Calculated properties

[RPBE] migration of the complex of substitutional Cu and a vacancy on Ru sites along the Σ3 (112) symmetric tilt grain boundary about [1-10] in CsCl-structured RuAl (remark: not checked against measurements): migration barrier (along [1-10]) = 2.19 eV